Task: estimate the DFT (PBEsol) result for a lone In ad-atom on Al(111) (before reaction with the surface) (remark: the same calculation in r2SCAN+rVV10 missed its lab check).
Answer: binding energy against the free atom (positive if bound) 2.51 eV